Computed values

Task: estimate the r2SCAN+rVV10 result for a Cl atom (bonded to Si; one of 4 alike) of intact adsorbed Si2Cl6 on clean Al(111) (0.91 nm⁻² coverage) (remark: partly dissociated, with a bond stretched by over 18%; at best metastable, as a reacted form is lower).
Answer: bond length Cl-Si 2.04 Å and height above the adsorbate-free surface's top heavy atom 5.9 Å